Computed values

LaPTe (Pnma)
functional: SevenNet-l3i5 (machine-learned potential)
modulus of rigidity (Hill average): 22.01 GPa
Young's modulus (Voigt–Reuss–Hill average): 58.10 GPa
ν<sub>VRH</sub>: 0.320
polycrystalline longitudinal sound velocity: 3.755 km/s
speed of sound (shear waves, polycrystal): 1.933 km/s
Debye temperature Θ<sub>D</sub> from the average sound velocity: 212.3 K

GaPdRhMg (F-43m), neutral palladium vacancy (V<sub>Pd</sub>), 32-atom cell, μ<sub>i</sub> = μ<sub>i</sub>(pure element)
functional: r²SCAN
formation energy: 1.35 eV

NaBC (P-6m2), gallium atom occupying a boron lattice site (Ga<sub>B</sub>), on 1 of 12 sublattice sites
functional: DD-RSH-CAM
remark: doubtful: the step to a band edge, which was taken from another method's bands, may not hold here
computed widest gap in the density of states around E<sub>F</sub>: 1.148 eV
computed energy separation between the highest filled and lowest empty states: 1.148 eV

In<sub>2</sub>Pd<sub>3</sub>S<sub>2</sub> (R-3m), nitrogen atom occupying a sulfur lattice site (N<sub>S</sub>), on 1 of 8 sublattice sites
functional: r2SCAN+rVV10
DOS within ~0.4 eV of E<sub>F</sub>: 0.392 states/eV per atom

NbTaV<sub>2</sub>O<sub>8</sub> (Cmm2), neutral vanadium vacancy (Vac<sub>V</sub>) (site 2 of 2), 24-atom host supercell
functional: r²SCAN
DOS within ~0.4 eV of E<sub>F</sub>: 0.097 states/eV per atom
spin polarization near the Fermi level: 99.78 %
net spin magnetization integrated over the cell: 3 Bohr magnetons
largest on-site spin moment: 1.174 Bohr magnetons

Al<sub>8</sub>Mo<sub>3</sub> (C2/m), antimony atom occupying a molybdenum lattice site (Sb<sub>Mo</sub>) (11-fold site), on 1 of 9 sublattice sites
functional: r²SCAN
a-axis lattice constant: 9.061 Å
unit-cell parameter b: 3.732 Å
lattice parameter c: 10.17 Å
average of the 11 shortest interatomic distances from the doping site: 2.900 Å
ΔV<sub>atom</sub>/V<sub>atom</sub>: 3.150 %

BaPbTi2O6 (Amm2)
functional: HSE
computed widest gap in the density of states around E<sub>F</sub>: 2.982 eV
computed energy separation between the highest filled and lowest empty states: 2.982 eV

CoNi2Zn (I4/mmm), Pt substituting for Co, 1 in 8
functional: GGA-PBEsol
remark: doubtful
net spin magnetization integrated over the cell: 17.31 Bohr magnetons

NiHfGe<sub>2</sub>(100) slab (Pmn2<sub>1</sub>), 5.8 Å slab
functional: GGA-PBEsol
DOS within ~0.2 eV of E<sub>F</sub>: 0.621 states/eV per atom

YLu3As2SbBi (Pm)
functional: r²SCAN
average nearest-neighbor distance around Lu (CN = 6): 2.966 Å
average nearest-neighbor distance around Y (CN = 6): 2.998 Å

Co<sub>2</sub>Zr<sub>2</sub>Sc<sub>3</sub>(001) slab (C2/m), 22.3 Å slab
functional: LDA
DOS within ~0.2 eV of E<sub>F</sub>: 1.252 states/eV per atom

MgLuAlO4 (R3m)
functional: r2SCAN+D3(BJ)
enthalpy of formation: -3.41 eV per atom

Sn<sub>2</sub>Al<sub>3</sub>CoLa<sub>3</sub>(10-10) slab (P-62m), 6.4 Å slab
functional: GGA-PBEsol
surface energy γ: 0.95 J m⁻²

AcNa<sub>2</sub>SbTe<sub>4</sub> (P2/m), phosphorus atom occupying a tellurium lattice site (P<sub>Te</sub>) (next to 2 Ac, 3 Na and 1 Sb), on 1 of 16 sublattice sites
functional: r²SCAN
a-axis lattice constant: 7.933 Å
lattice parameter c: 8.014 Å
average of the 6 shortest interatomic distances from the doping site: 3.048 Å

Ag<sub>3</sub>LiBa<sub>2</sub>Ge<sub>4</sub> (P-4m2)
functional: PET-OMat-S (machine-learned potential)
cell volume per atom: 23.7 A^3/atom

Zn<sub>4</sub>HgSTe<sub>4</sub> (Imm2)
functional: r²SCAN
cell volume per atom: 27.9 A^3/atom